First-principles data

SrZn₂F₆ [C2/m, No. 12] by r2SCAN shifted to the HSE06 gap => photon energy at which the direct absorption coefficient reaches 1 μm⁻¹ 8.09 eV, computed onset–gap separation (E_onset − E_gap) 1.16 eV, photon energy at which the direct absorption coefficient reaches 10 μm⁻¹ 8.56 eV, direct contribution to the absorption coefficient at 589 nm 0.00 per μm, ideal solar cell efficiency η (thickness L = 0.5 μm, direct absorption) 0.0 %
GeNb₂O₆ [R3m, No. 160] by r2SCAN shifted to the HSE06 gap => photon energy at which the direct absorption coefficient reaches 1 μm⁻¹ 2.99 eV, computed onset–gap separation (E_onset − E_gap) 0.01 eV, photon energy at which the direct absorption coefficient reaches 10 μm⁻¹ 4.47 eV, direct contribution to the absorption coefficient at 589 nm 0.00 per μm, ideal solar cell efficiency η (thickness L = 0.5 μm, direct absorption) 3.3 %
Al₁₀Si₂O₁₉ [Pm, No. 6] by r2SCAN shifted to the HSE06 gap => photon energy at which the direct absorption coefficient reaches 1 μm⁻¹ 6.54 eV, computed onset–gap separation (E_onset − E_gap) 1.00 eV, photon energy at which the direct absorption coefficient reaches 10 μm⁻¹ 7.96 eV, direct contribution to the absorption coefficient at 589 nm 0.00 per μm, ideal solar cell efficiency η (thickness L = 0.5 μm, direct absorption) 0.0 %
La₄SiO₈ [Pnma, No. 62] by r2SCAN shifted to the HSE06 gap => photon energy at which the direct absorption coefficient reaches 1 μm⁻¹ 5.99 eV, computed onset–gap separation (E_onset − E_gap) 0.29 eV, photon energy at which the direct absorption coefficient reaches 10 μm⁻¹ 6.38 eV, direct contribution to the absorption coefficient at 589 nm 0.00 per μm, ideal solar cell efficiency η (thickness L = 0.5 μm, direct absorption) 0.0 %
K(H₂SeO₃)(HSeO₃) [P2₁/c, No. 14] by r2SCAN+rVV10 shifted to the HSE06 gap => photon energy at which the direct absorption coefficient reaches 1 μm⁻¹ 6.00 eV, computed onset–gap separation (E_onset − E_gap) 0.05 eV, photon energy at which the direct absorption coefficient reaches 10 μm⁻¹ 6.09 eV, direct contribution to the absorption coefficient at 589 nm 0.00 per μm, ideal solar cell efficiency η (thickness L = 0.5 μm, direct absorption) 0.0 %
Sr₂SmPaO₆ [P2₁/c, No. 14] by r2SCAN shifted to the HSE06 gap (remark: 4f levels left out) => photon energy at which the direct absorption coefficient reaches 1 μm⁻¹ 5.70 eV, computed onset–gap separation (E_onset − E_gap) 0.28 eV, photon energy at which the direct absorption coefficient reaches 10 μm⁻¹ 6.39 eV, direct contribution to the absorption coefficient at 589 nm 0.00 per μm, ideal solar cell efficiency η (thickness L = 0.5 μm, direct absorption) 0.0 %
NaTl3Cl6 [P21/c] by r2SCAN+rVV10 shifted to the HSE06 gap => photon energy at which the direct absorption coefficient reaches 1 μm⁻¹ 3.01 eV, computed onset–gap separation (E_onset − E_gap) 0.27 eV, photon energy at which the direct absorption coefficient reaches 10 μm⁻¹ 4.01 eV, direct contribution to the absorption coefficient at 589 nm 0.00 per μm, ideal solar cell efficiency η (thickness L = 0.5 μm, direct absorption) 4.3 %
calcium molybdate [C2/m, No. 12] by r2SCAN shifted to the HSE06 gap => photon energy at which the direct absorption coefficient reaches 1 μm⁻¹ 5.76 eV, computed onset–gap separation (E_onset − E_gap) 0.24 eV, photon energy at which the direct absorption coefficient reaches 10 μm⁻¹ 5.87 eV, direct contribution to the absorption coefficient at 589 nm 0.00 per μm, ideal solar cell efficiency η (thickness L = 0.5 μm, direct absorption) 0.0 %
K₂TiOSe₂ [C2/m, No. 12] by r2SCAN+rVV10 shifted to the HSE06 gap => photon energy at which the direct absorption coefficient reaches 1 μm⁻¹ 3.09 eV, computed onset–gap separation (E_onset − E_gap) 0.09 eV, photon energy at which the direct absorption coefficient reaches 10 μm⁻¹ 3.34 eV, direct contribution to the absorption coefficient at 589 nm 0.00 per μm, ideal solar cell efficiency η (thickness L = 0.5 μm, direct absorption) 3.5 %
BaLa₂Cr₂TiO₉ [Cmmm, No. 65] by r2SCAN+U shifted to the HSE06 gap => photon energy at which the direct absorption coefficient reaches 1 μm⁻¹ 3.53 eV, computed onset–gap separation (E_onset − E_gap) 0.05 eV, photon energy at which the direct absorption coefficient reaches 10 μm⁻¹ 3.96 eV, direct contribution to the absorption coefficient at 589 nm 0.00 per μm, ideal solar cell efficiency η (thickness L = 0.5 μm, direct absorption) 1.2 %
SrCaMnS₃ [Pnma, No. 62] by r2SCAN shifted to the HSE06 gap => photon energy at which the direct absorption coefficient reaches 1 μm⁻¹ 3.38 eV, computed onset–gap separation (E_onset − E_gap) 0.30 eV, photon energy at which the direct absorption coefficient reaches 10 μm⁻¹ 3.76 eV, direct contribution to the absorption coefficient at 589 nm 0.00 per μm, ideal solar cell efficiency η (thickness L = 0.5 μm, direct absorption) 1.7 %
C20H32CdN4O6S2 [P-1] by r2SCAN+rVV10 shifted to the HSE06 gap => photon energy at which the direct absorption coefficient reaches 1 μm⁻¹ 4.06 eV, computed onset–gap separation (E_onset − E_gap) 0.05 eV, photon energy at which the direct absorption coefficient reaches 10 μm⁻¹ 4.34 eV, direct contribution to the absorption coefficient at 589 nm 0.00 per μm, ideal solar cell efficiency η (thickness L = 0.5 μm, direct absorption) 0.0 %